Computed values

Crystal  Functional  E$_{g}$ (300 K, r2SCAN phonons) [eV]
rock-salt calcium selenide  r2SCAN+rVV10's gap, shifted by Allen-Heine-Cardona theory (r2SCAN) and a learned potential's expansion (of a structure that only it relaxed)  2.33